DFT results

a 2-atom Rh cluster on θ-TaN(0001), with a full layer of NH in the places of the next N, lowest flat-lying form by GGA-PBEsol (remark: an idealized termination) -> shortest Rh-Rh distance in the cluster 2.34 angstrom, shortest interatomic distance to N in the surface 1.97 angstrom, cluster charge by Bader (QTAIM) partitioning 0.40 e, Hirshfeld net spin population N↑ − N↓ of the cluster 0.0 Bohr magnetons, metal–support adhesion energy of the whole cluster, with the free cluster held in its adsorbed shape (positive if bound) 2.29 eV
3-atom Rh cluster on clean beta-phase Si3N4(0001), lowest flat-lying form by r²SCAN+rVV10 (remark: the surface is metastable, as it has a lower form) -> shortest Rh-Rh distance in the cluster 2.66 angstrom, shortest interatomic distance to N in the surface 1.98 angstrom, cluster charge by Bader (QTAIM) partitioning -0.38 e, Hirshfeld net spin population N↑ − N↓ of the cluster 2.7 Bohr magnetons, metal–support adhesion energy of the whole cluster, with the free cluster held in its adsorbed shape (positive if bound) 10.99 eV